Q: What does r2SCAN+SOC give for InAuMg in No. 216?
A: The density of states within about 0.2 eV of the Fermi level is 0.381 states/eV per atom and the mean Fermi velocity is 10.72 10⁵ m/s.

Q: What does r2SCAN+SOC give for Zr4HfC4N in No. 139?
A: The density of states within about 0.2 eV of the Fermi level is 0.148 states/eV per atom.

Q: What does r2SCAN+D3(BJ)-ATM give for the (110) surface plane of ZnAg4Pd5 in No. 123 (t_film = 6.0 Å)?
A: The density of states within about 0.2 eV of the Fermi level is 0.526 states/eV per atom.

Q: What does GGA-PBEsol give for the (100) surface plane of Ni7Pt3 in No. 12 (t_film = 12.8 Å)?
A: The density of states within about 0.2 eV of the Fermi level is 1.571 states/eV per atom, the spin polarisation near the Fermi level is -66.36 % and the largest spin moment on one atom is 0.851 μB.

Task: estimate the HSE06 hybrid DFT result for AlTi2 in No. 189.
Answer: density of states within about 0.2 eV of the Fermi level 0.372 states/eV per atom

Q: What does HSE06 hybrid DFT give for the (110) surface plane of ordered CoGe0.2Si0.8 in No. 83 (t_film = 18.1 Å)?
A: The density of states within about 0.2 eV of the Fermi level is 0.184 states/eV per atom.

Q: What does GGA-PBEsol give for the (001) surface plane of Ag3Te2 in No. 113 (t_film = 10.2 Å)?
A: The density of states within about 0.2 eV of the Fermi level is 0.605 states/eV per atom.

Q: What does r2SCAN meta-GGA give for the (010) surface of Pd4Au3Sn2 in C2/m (4.1 Å film) (remark: doubtful)?
A: The density of states within about 0.2 eV of the Fermi level is 0.430 states/eV per atom.

Task: estimate the HSEsol result for SnZnRhIr in No. 216.
Answer: density of states within about 0.2 eV of the Fermi level 0.368 states/eV per atom and mean Fermi velocity 4.942 10⁵ m/s

Q: What does r2SCAN meta-GGA give for the (110) surface plane of InPd2 in No. 12 (t_film = 7.4 Å)?
A: The density of states within about 0.2 eV of the Fermi level is 0.463 states/eV per atom.

Q: What does r2SCAN+D4 give for the (100) surface plane of Ga3MgCa in No. 119 (t_film = 4.2 Å)?
A: The density of states within about 0.2 eV of the Fermi level is 0.393 states/eV per atom.

Task: estimate the GGA-PBEsol result for the (010) surface plane of AlAu2 in No. 36 (t_film = 17.7 Å).
Answer: density of states within about 0.2 eV of the Fermi level 0.289 states/eV per atom

Q: What does HSE06 hybrid DFT give for the (110) surface plane of AgAuMn in No. 107 (t_film = 4.7 Å)?
A: The density of states within about 0.2 eV of the Fermi level is 0.360 states/eV per atom, the spin polarisation near the Fermi level is -8.90 % and the largest spin moment on one atom is 4.590 μB.

Task: estimate the BEEF-vdW result for the (100) surface of LaGaAl3 in I4mm (6.4 Å film).
Answer: density of states within about 0.2 eV of the Fermi level 0.355 states/eV per atom

Q: What does r2SCAN+rVV10 give for Ni5Co in No. 65?
A: The density of states within about 0.2 eV of the Fermi level is 1.025 states/eV per atom, the spin polarisation near the Fermi level is -72.48 % and the largest spin moment on one atom is 1.983 μB.

Q: What does HSE06 hybrid DFT give for the (010) surface plane of Mo4Nb in No. 69 (t_film = 6.7 Å)?
A: The density of states within about 0.2 eV of the Fermi level is 0.698 states/eV per atom.

Task: estimate the MGGAC result for the (11-20) surface of Bi2SbTe in R-3m (11.5 Å film) (remark: doubtful).
Answer: density of states within about 0.2 eV of the Fermi level 0.230 states/eV per atom

Q: What does r2SCAN+rVV10+SOC give for Ca2Pd3 in P4/mbm (remark: doubtful: the k-mesh, or the interpolation on it, may be too coarse)?
A: The density of states within about 0.2 eV of the Fermi level is 0.322 states/eV per atom.

Task: estimate the DFT-LDA result for the (100) surface plane of AgNiCaGe in No. 129 (t_film = 7.9 Å).
Answer: density of states within about 0.2 eV of the Fermi level 0.426 states/eV per atom

Task: estimate the MS0 result for a (001)-cut slab of AuNi (≈14-Å-thick layer).
Answer: density of states within about 0.2 eV of the Fermi level 0.547 states/eV per atom, spin polarisation near the Fermi level -41.87 % and largest spin moment on one atom 0.855 μB

Task: estimate the DFT-LDA result for Sc4Co in I4/m.
Answer: density of states within about 0.2 eV of the Fermi level 1.234 states/eV per atom, shear modulus (Hill average) 30.15 GPa, Young's modulus (Hill average) 79.83 GPa, elastic constant C11 100.5 GPa, elastic constant C12 54.87 GPa and elastic constant C13 58.44 GPa

Task: estimate the TASK result for the (001) surface of NiHfAs2 in Pnma (13.0 Å film).
Answer: density of states within about 0.2 eV of the Fermi level 0.505 states/eV per atom

Q: What does r2SCAN meta-GGA give for the (001) surface plane of CrB-type SrGe (t_film = 18.6 Å)?
A: The density of states within about 0.2 eV of the Fermi level is 0.189 states/eV per atom.

Task: estimate the DFT-LDA result for the (11-20) surface plane of CoNbGe in No. 186 (t_film = 8.0 Å).
Answer: density of states within about 0.2 eV of the Fermi level 0.849 states/eV per atom

Q: What does HSE06 hybrid DFT give for the (010) surface plane of Ni2Pt3Co in No. 12 (t_film = 8.0 Å)?
A: The density of states within about 0.2 eV of the Fermi level is 0.252 states/eV per atom, the spin polarisation near the Fermi level is -23.15 % and the largest spin moment on one atom is 2.467 μB.

Q: What does HSE06 hybrid DFT give for the (11-20) surface plane of In2Rh3Mg in No. 164 (t_film = 8.9 Å)?
A: The density of states within about 0.2 eV of the Fermi level is 0.313 states/eV per atom.

Task: estimate the HSE06 hybrid DFT result for the (010) surface plane of La6GeTe5 in No. 12 (t_film = 13.5 Å).
Answer: density of states within about 0.2 eV of the Fermi level 0.522 states/eV per atom

Q: What does GGA-PBEsol give for the (10-10) surface plane of Zr2Ge in No. 189 (t_film = 6.4 Å)?
A: The density of states within about 0.2 eV of the Fermi level is 1.567 states/eV per atom.

Task: estimate the BEEF-vdW result for a freestanding sheet of MnTiS4 in No. 10 (1-layer).
Answer: density of states within about 0.2 eV of the Fermi level 0.180 states/eV per atom, spin polarisation near the Fermi level -39.45 % and largest spin moment on one atom 2.857 μB

Q: What does HSE06 hybrid DFT give for the (10-11) surface plane of In3Ag3Mg in No. 148 (t_film = 12.7 Å)?
A: The density of states within about 0.2 eV of the Fermi level is 0.314 states/eV per atom.

Task: estimate the HSEsol result for a (10-10)-cut slab of AgHf6Sb2 (~13 Å thick, indexed on the ordered crystal's axes).
Answer: density of states within about 0.2 eV of the Fermi level 0.613 states/eV per atom

Q: What does GGA-PBEsol give for the (100) surface plane of In2Pd4Ca in No. 136 (t_film = 3.9 Å) (remark: doubtful)?
A: The density of states within about 0.2 eV of the Fermi level is 0.490 states/eV per atom.